1. MgZn7O8 in Cm, self-trapped hole: r²SCAN (remark: no self-trapped carrier was found) trapping energy 0.00 eV
2. HgZnSe2 in I-42d, self-trapped hole: r2SCAN+rVV10 (remark: no self-trapped carrier was found) trapping energy 0.00 eV
3. BaP8 in P-1, self-trapped hole: r²SCAN (remark: no self-trapped carrier was found) trapping energy 0.00 eV
4. Mg2Cd2TeSe3 in C2, self-trapped hole: r2SCAN+rVV10 (remark: no self-trapped carrier was found) trapping energy 0.00 eV
5. InGeSe in R-3m, self-trapped hole: r2SCAN+rVV10 (remark: no self-trapped carrier was found) trapping energy 0.00 eV
6. NaLaGa₄S₈ in #70, small electron polaron: r²SCAN (remark: no self-trapped carrier was found) trapping energy 0.00 eV
7. RhPSe in #198, self-trapped hole (STH): r²SCAN (remark: no self-trapped carrier was found) trapping energy 0.00 eV
8. CuAu-type InGaAs₂, self-trapped hole (STH): r2SCAN+rVV10 (remark: no self-trapped carrier was found) trapping energy 0.00 eV
9. ScTiSbO6 in P-31c, self-trapped electron: r²SCAN trapping energy 0.42 eV, level below conduction band 1.23 eV, distortion energy 0.81 eV, hopping barrier 0.12 eV
10. MgGa2SiN4 in I-42m, self-trapped hole: r²SCAN trapping energy 0.11 eV, level above valence band 0.70 eV, distortion energy 0.59 eV
11. sphalerite-type CdSe, small electron polaron: r2SCAN+rVV10 (remark: no self-trapped carrier was found) trapping energy 0.00 eV
12. La2ScAlO6 in P21/c, self-trapped electron: r²SCAN trapping energy 0.56 eV, level below conduction band 1.40 eV, distortion energy 0.84 eV, hopping barrier 0.26 eV
13. monoclinic AlNbO₄, self-trapped hole (STH): r²SCAN trapping energy 0.56 eV, level above valence band 1.77 eV, distortion energy 1.21 eV, hopping barrier 0.16 eV
14. Rb₂PtCl₆ in #225, self-trapped hole (STH): r2SCAN+rVV10 trapping energy 0.18 eV, level above valence band 0.54 eV, distortion energy 0.36 eV
15. Ga₂GeTe in #122, self-trapped hole (STH): r2SCAN+rVV10 (remark: no self-trapped carrier was found) trapping energy 0.00 eV
16. stannite-type Cu₂ZnSiS₄, small electron polaron: r²SCAN (remark: no self-trapped carrier was found) trapping energy 0.00 eV